First-principles data

We ran r2SCAN meta-GGA on Cu at the Sc position in cubic scandium sesquioxide (Wyckoff 8a site, 6-fold coordinated by O, mean neighbour distance 2.12 Å) (remark: the spin is unsure) and found that its m_loc(Cu), q = 0, PAW-sphere projection is 0.94 μB and its m_loc(Cu), q = -1, PAW-sphere projection is 0.67 μB.